First-principles data

gaseous 1,2,4,5-C6H2F4⁺ (doublet, cation of: 1,2,4,5-tetrafluorobenzene) was studied in ωB97X-D3(BJ), where its zero-point energy equals 1.870 eV.
An O vacancy defect (Vac_O) in monoclinic ZrO2 (P21/c, #14) (O site, CN = 4 (Zr), d_avg = 2.21 Å, M = 0 μB (q = 0), 1 μB (q = -1)) was studied in HISS (remark: the host also self-traps holes; such values missed their lab check), where its classical (Franck-Condon) emission energy for radiative hole capture at charge -1 equals 4.95 eV.
Within HSE06 (relaxed in HSE06) + transition-state theory with r2SCAN prefactors, vacant O site in amorphous In–Ga–Zn oxide (In:Ga:Zn = 1:3:2) (168-atom supercell, sample 3) (remark: a learned potential made the glass; not checked against measurements) is found to have a common logarithm of the defect's diffusion coefficient in cm² s⁻¹, charge state +2, 100 °C of -19.6, a common logarithm of the defect's diffusion coefficient in cm² s⁻¹, charge state +2, 200 °C of -15.8, a common logarithm of the defect's diffusion coefficient in cm² s⁻¹, charge state +2, 300 °C of -13.4 and a common logarithm of the defect's diffusion coefficient in cm² s⁻¹, charge state +2, 400 °C of -11.8.
The reaction HCOOH → O2CH* + H* (by O-H scission) on clean (0001) surface of ruthenium (1.01 nm² of surface per supercell) was studied in optB88-vdW//r2SCAN+rVV10 (remark: r2SCAN+rVV10 missed its lab check on barriers), where its reaction barrier from the adsorbed state equals 0.34 eV and its apparent barrier (transition state vs. separated reactants) equals -0.50 eV.
Within ωB97M-V//ωB97X-D3(BJ), the gas-phase O-loss channel [MoOF4]⁺ → [MoF4]⁺ + O (remark: not checked against measurements; unsure, as CCSD(T) disagrees) is found to have a D(0 K) of 1.88 eV.
Within transition-state theory on rev-vdW-DF2//r2SCAN+rVV10, the reaction Mo(NtBu)2(NMe2)2 → Mo(NtBu)(NMe2)2* + NtBu* (Mo(NtBu)2(NMe2)2 = bis(tert-butylimido)bis(dimethylamido)molybdenum) at a full inhibitor layer of aniline (bound by aniline → C6H6N* + ½ H2; 2.0 per nm²) on clean (110) surface of tungsten (1.48 nm² periodic slab, gas held at 10 Pa) (remark: not checked against measurements; an unconfirmed saddle; with estimated vibrations) is found to have a log10 of the site-normalised net rate (s⁻¹) at 150 °C, parallel reactions not considered of -25.8, a log10 of the site-normalised net rate (s⁻¹) at 250 °C, parallel reactions not considered of -22.1 and a log10 of the site-normalised net rate (s⁻¹) at 350 °C, parallel reactions not considered of -19.6.
Within hybrid DFT (HSE06), wurtzite AlN with In on 25% of the cation sites, with the dopants filling adjacent basal planes in turn (stress-free, Al36In12N48 cell) (remark: the same calculation in r2SCAN+rVV10 missed its lab check) is found to have a high-frequency relative permittivity ε_∞ perpendicular to c of 4.63 and an ε_zz^∞ (z ∥ c) of 4.91.
Within DFT (PBEsol), gallium-doped tetragonal ZrO2 (space group P42/nmc) with Ga on 6.25% of its cation sites and compensating vacancies on 1.56% of its O sites (film constrained in plane to the (111) net of the polar phase, biaxially strained by +3%, own lowest-energy orientation, alloy modeled by one Zr30Ga2O63 SQS) (remark: not checked against measurements; the tetragonal cell is distorted, and is tetragonal only on average) is found to have a one third of the trace of the optical dielectric tensor of 5.39.
one In atom on suspended single-layer 1H-WSe2 with a vacancy cluster of one W plus three nearest-neighbour Se atoms, cut from the top face was studied in rev-vdW-DF2 on r2SCAN+rVV10 geometries (remark: not checked against measurements; leaving the opening costs more), where its top-to-bottom penetration barrier (E_b) from the as-landed adsorbed state equals 0.59 eV, its penetration barrier from below, relative to the landing site equals 0.54 eV and its cross-layer diffusion barrier from the global-minimum site equals 0.52 eV.
Within transition-state theory on ωB97M-V//PBE0-D3(BJ), the gas-phase reaction Ga(dmap)3 + H2O → Ga(OH)(dmap)2 + Hdmap (dmap: 1-dimethylamino-2-propoxo) (remark: not checked against measurements; the barrier from the reactants' complex may be much higher) is found to have a log10 of the reaction frequency per molecule (s⁻¹) in 100 Pa of co-reactant at 200 °C of -0.5, a log10 of the reaction frequency per molecule (s⁻¹) in 100 Pa of co-reactant at 300 °C of -0.2 and a log10 of the reaction frequency per molecule (s⁻¹) in 100 Pa of co-reactant at 400 °C of 0.1.
The reaction Ru(tmm)(CO)3 → Ru(tmm)(CO)2* + CO (Ru(tmm)(CO)3 = tricarbonyl(trimethylenemethane)ruthenium) at a full inhibitor layer of (dimethylamino)trimethylsilane (bound by SiMe3(NMe2) + H* → SiC3H9* + C2H7N; 2.8 per nm²) on non-crystalline SiO2 with 4.1 surface OH groups per square nanometer (1.45 nm² periodic slab, gas held at 10 Pa) was studied in transition-state theory on r2SCAN+rVV10 (remark: not checked against measurements; from a constrained structure, not a true saddle; one patch of a glass that a learned potential made; the final products' energy is unknown; the slab has a lower form; with estimated vibrations), where its log10 of the site-normalised net rate (s⁻¹) at 150 °C, parallel reactions not considered equals -35.7, its log10 of the site-normalised net rate (s⁻¹) at 250 °C, parallel reactions not considered equals -29.2 and its log10 of the site-normalised net rate (s⁻¹) at 350 °C, parallel reactions not considered equals -24.8.
the gas-phase dissociation ZnCl(dmae)⁻ → Zn(dmae) + Cl⁻ (dmae: 2-dimethylaminoethoxo) was studied in ωB97M-V//ωB97X-D3(BJ) (remark: not checked against measurements), where its D(0 K) equals 1.34 eV.
Within PBEsol + Landauer transport, N at the (3 -4 0)/(2 -11 10) Σ75 asymmetric GB (52.2°) of fcc Ir (lowest-energy solute arrangement identified, 3.61 per nm²) (remark: the same calculation in r2SCAN missed its lab check on pure metals' clean boundaries; the solute changed the boundary's structure) is found to have an excess specific resistance relative to the clean boundary of 0.129 fΩ m², a specific resistance of 0.702 fΩ m², an average electron reflection coefficient, incident from the (3 -4 0) grain of 59.2 %, an average electron reflection coefficient, incident from the (2 -11 10) grain of 58.6 % and a Landauer–Büttiker conductance per unit area of 0.8398 ×10¹⁵ S/m².
The reaction S-H* + Hf(NMe2)4 → S-Hf(NMe2)3* + HNMe2 (first ligand exchange) on SH/H-terminated Ge(100)-(2×1), one of each per dimer, with all SH groups on the same side of the dimer row (slab model with a 1.28 nm² lateral cell) was studied in r2SCAN+rVV10 (remark: the reference surface relaxed to a lower form), where its new Hf-S bond length in the product equals 2.51 Å.
Within r2SCAN+rVV10, an Al atom (bonded to 3 N of the surface) of reacted AlMe2Cl (split into Al (on N), 2 × CH3 (on Si) and Cl (on Si)) on clean β-Si3N4(0001) slab (adsorption density 0.67 nm⁻²) (remark: the surface is metastable, as it has a lower form; other products may be lower) is found to have a shortest Al(adsorbate)–N(surface) bond length of 1.87 Å, a maximum bond length r_max(Al–N_surf) of 1.88 Å and a height above the topmost non-hydrogen atom of the adsorbate-free surface of -0.3 Å.
Within rev-vdW-DF2, AlH2Cp adsorbed on Al/Sc-terminated Al3Sc(111) (remark: this method missed its lab check; some starts fell apart, so it may be short-lived) is found to have a formation energy (against AlH2Cp(g)) of -1.75 eV and an energy of formation from Al(s), CH4(g) and H2(g) of 4.84 eV.
Within PBE0-D3(BJ), gaseous YMe3 is found to have an electric dipole moment of 3.74 D, a HOMO energy, E_HOMO of -6.37 eV, a calculated HOMO-LUMO separation of 4.61 eV, a zero point energy of 259.4 kJ/mol, a standard molar entropy at 298 K of 398 J/(mol K) and a calculated harmonic wavenumber of the strongest IR absorption band of 487 cm^-1.
Within ωB97M-V without VV10//ωB97X-D3(BJ), gaseous ZrCl4(thf) (name: tetrachloro(tetrahydrofuran)zirconium) is found to have a μ of 6.93 D.
Within DFT (r2SCAN), O on N's site at the threading mixed (a+c) dislocation in GaN (P63mc) (Burgers vector 1/3⟨11-23⟩, line along [0001], glide plane (1-100), lowest core structure found, one defect per 10.4 Å of line) (remark: not checked against measurements) is found to have a +1/-1 charge-state transition energy at the dislocation core, referenced to the bulk valence band edge of 1.82 eV.
Within DFT-LDA, perovskite-type SrTiO3 co-doped on the O sublattice with 1 N and 1 F per 8 formula units (zero-stress geometry in P1, lowest-energy atomic arrangement found, axes chosen so that a_pc ≤ b_pc ≤ c_pc) (remark: the same calculation in r2SCAN+rVV10 missed its lab check; functionals disagree on how polar it is; the cell is polar, so this may be a frozen ferroelectric's response; its symmetry isn't settled; omits the quantum motion that keeps real SrTiO3 non-polar) is found to have a soft-mode frequency (E ∥ a) of 25 cm^-1, a soft-mode frequency along the b axis of 25 cm^-1, a soft-mode frequency along the c axis of 80 cm^-1, a relative weight of the soft mode in the phonon part of the permittivity (E ∥ a) of 0.14, a fraction of the b-axis ionic permittivity due to the soft mode of 0.27 and a Δε_soft/ε_ion along c of 0.66.
gaseous In(NH2)3 (name: triamidoindium) was studied in binary-encounter-Bethe (BEB) theory on Hartree-Fock orbitals with an ωB97M-V threshold (remark: not checked against measurements), where its electron-impact TICS at 10 eV equals 0.242 Å², its electron-impact TICS at 12 eV equals 0.896 Å², its electron-impact TICS at 15 eV equals 2.17 Å², its electron-impact TICS at 20 eV equals 4.52 Å², its electron-impact TICS at 30 eV equals 7.86 Å² and its electron-impact TICS at 50 eV equals 11.1 Å².
Within r2SCAN ΔSCF on r2SCAN+rVV10 geometries, an O atom (bonded to C and Si, and to Mo of the surface; one of 2 alike) of intact adsorbed Si(OEt)4 on pristine molybdenum (110) substrate (adsorption density 0.89 nm⁻²) (remark: not checked against measurements; partly dissociated, with a bond stretched by over 18%) is found to have a core-level O 1s binding-energy shift (relative to O bonded to C and Si in gaseous Si(OEt)4, after adding the adsorbate-free surface's work function) of -0.94 eV, an initial-state part of the O 1s shift (relative to O bonded to C and Si in gaseous Si(OEt)4, after adding the adsorbate-free surface's work function) of 1.84 eV and a final-state (screening) part of the O 1s shift (relative to O bonded to C and Si in gaseous Si(OEt)4, after adding the adsorbate-free surface's work function) of -2.78 eV.
Within ωB97M-V//PBE0-D3(BJ), the gas-phase reaction SeMeI → SeMe + I (remark: spin-orbit coupling is treated only roughly) is found to have a bond-breaking enthalpy at 298 K of 158.3 kJ/mol, a reaction Gibbs energy, Δ_rG, at T = 298 K and p = 1 bar of 125 kJ/mol, a reaction Gibbs energy, Δ_rG, at T = 500 K and p = 1 bar of 101 kJ/mol and a reaction Gibbs energy, Δ_rG, at T = 700 K and p = 1 bar of 78 kJ/mol.
a free-standing (001) slab of tetragonal (P42/nmc) Hf0.5Zr0.5O2 with 2 cation layers (indices based on a 3.6 × 3.6 × 5.2 Å unit cell, layered Hf/Zr ordering, 2 adsorbed H2O per face, 26 Å² surface cell) was studied in r2SCAN+rVV10 (remark: not checked against measurements; the film left that phase as it relaxed, and what it became depends on the search; sensitive to the arrangement of H; the k-mesh can miss a band edge), where its ionization energy averaged over both surfaces equals 5.71 eV, its mean electron affinity of the two faces equals 0.89 eV and its calculated bandgap energy (counting any surface states) equals 4.83 eV.
Within transition-state theory with Eckart tunneling on CCSD(T)//ωB97X-D3(BJ), the homogeneous gas reaction in which Co(CH2CHCH2)(CO)2 oxidatively adds NH3 to afford CoH(CH2CHCH2)(NH2)(CO)2 (remark: the same calculation in ωB97M-V missed its lab check on rates; a large T1 diagnostic; may be far slower at low pressure; its basis overbinds saddles with such heavy atoms, so the barrier is probably too low) is found to have a log10 of the high-pressure-limit rate constant (cm³ molecule⁻¹ s⁻¹) at 100 °C of -31.4, a log10 of the high-pressure-limit rate constant (cm³ molecule⁻¹ s⁻¹) at 200 °C of -27.6, a log10 of the high-pressure-limit rate constant (cm³ molecule⁻¹ s⁻¹) at 300 °C of -25.1 and a log10 of the high-pressure-limit rate constant (cm³ molecule⁻¹ s⁻¹) at 400 °C of -23.3.
the gas-phase dissociative ionization e⁻ + SiEt2Cl2 → SiEt2Cl + Cl⁺ + 2 e⁻ was studied in ωB97M-V//ωB97X-D3(BJ) (remark: not checked against measurements), where its reaction threshold energy from thermochemistry at 0 K equals 18.04 eV.
Within DFT (r2SCAN), an O atom (bonded to 2 In and 1 Ga; 2.83 Å from the defect) at an O vacancy holding two H (charge 0; as two H on metals; the missing O was bonded to 3 In; nearest metals In at 2.0 Å, In at 2.2 Å, In at 2.3 Å, Ga at 3.0 Å and Zn at 3.1 Å) in a-In–Ga–Zn–O with cation ratio In:Ga:Zn = 4:2:3 (remark: not checked against measurements; a learned potential made the glass; with the core hole its sign may differ) is found to have an O 1s XPS binding energy shift (initial-state approximation) referenced to the mean of all O sites in the defect-free film of -0.27 eV and a defect-induced initial-state shift in the O 1s binding energy of the same atom of 0.10 eV.
Within DD-PBE0 on HSE06 geometries, interstitial H (H_i) in cubic diamond (C) (charge 0, spin 1/2, about D3d symmetry, nucleus: C with 4 C at 1.52 to 1.54 Å, 3.68 Å from the atom with the most spin, mean of 6 alike) is found to have an isotropic HFCC for ¹³C of 8.55 MHz, an axial component b of the carbon-13 hyperfine tensor (A∥ = a + 2b) of 0.84 MHz and a site spin magnetisation (Voronoi-cell integration) of 0.007 electrons.
Within rev-vdW-DF2//r2SCAN+rVV10, the ligand transfer O* + SOCl2 → O-SOCl* + Cl*, which hands Cl to a top Cu atom (originally bonded to 1 O) on clean (111) surface of Cu2O (periodic surface cell, 1.24 nm² in area) (remark: not checked against measurements; a higher saddle may lie on the way; a lower path may exist; the path was followed in a higher electronic state; the saddle covers only a later part of the step; the saddle may be that of another motion) is found to have an energy of the transition state relative to the isolated reactants of -1.57 eV.
Within HSE06 (partly with r2SCAN force constants) + T-matrix and Boltzmann transport, Zn on the C site (Zn_C) in 4H-SiC (4H, C(h) site, neutral charge state, 2 unpaired electrons, directionally averaged) (remark: the same calculation in r2SCAN missed its lab check; leaves out scattering by the defect's spin or reorientation; may not be converged in the phonon mesh; from a small supercell, whose images affect the defect strongly) is found to have a number density of defects degrading the 300 K lattice thermal conductivity by 10% of 9.7e+17 cm^-3 and a number density of defects degrading the 300 K lattice thermal conductivity by 50% of 2.3e+19 cm^-3.
The reaction Hf* + 4 F* + C2H6(g) → Hf vacancy + HfF3(C2H5)(g) + HF(g) at a top Hf atom (originally bonded to 6 F) on (100) surface of HfF4 (periodic surface cell, 1.52 nm² in area) was studied in r2SCAN+rVV10 (remark: this method missed its lab check on which materials etch), where its overall reaction energy, normalized per atom removed equals 5.99 eV.
Within DFT (r2SCAN), S on Cu's site at the extrinsic stacking fault on (111) in Cu (Fm-3m) (remark: not checked against measurements) is found to have an E_seg at the site nearest the fault plane, negative for binding of -0.156 eV.